1. MnFe4Pt3Ni4 (Pmmm, orthorhombic): PBEsol theoretical energy gap 0.00 eV
2. In3B2PAs4 (Imm2, orthorhombic): TM theoretical energy gap 0.00 eV
3. SrCd4Ge3 (P4/mmm): r2SCAN+D3(BJ) theoretical energy gap 0.00 eV
4. BTe3O3F15 (P63/m, hexagonal), -1.5% (0001) biaxial strain: GW (G₀W₀@r2SCAN) theoretical energy gap 9.07 eV
5. AgNaVF6 (F-43m, cubic): HSE06 (remark: doubtful: the cells may be in different spin or electronic states, so their differences needn't come from the stated change) theoretical energy gap 0.45 eV
6. Mn5Cr (Cmmm): r²SCAN theoretical energy gap 0.00 eV
7. Cd3AsCl3 (Pm, monoclinic): PBEsol theoretical energy gap 0.70 eV
8. Au4BSi (C2/m): HSE06 theoretical energy gap 0.00 eV